Calculated properties

- monoclinic zirconium dioxide (P2_1/c), interstitial H atom next to an interstitial H atom, charge -1, spin 1/2, about C1 symmetry, nucleus: Zr with 7 O at 2.04 to 2.31 Å, 4.01 Å from the atom with the most spin: PBEsol on HSE06 geometries (remark: hardly checked against measurements for such a metal; this charge is never the stable one; the orbital term is left out, and may be large; the isotropic part lacks core polarization) ⁹¹Zr dipolar hyperfine term T (A∥ = a_iso + 2T) 1.14 MHz